Calculated properties

tetragonal BaTiN2 in P4/nmm / r2SCAN meta-GGA (remark: doubtful) / mean electron mass: 0.31 m_e